First-principles data

- Mg3Pd4Ta (space group P4/mmm, #123): MACE-MPA-0 (machine-learned potential) volume 16 Å³/atom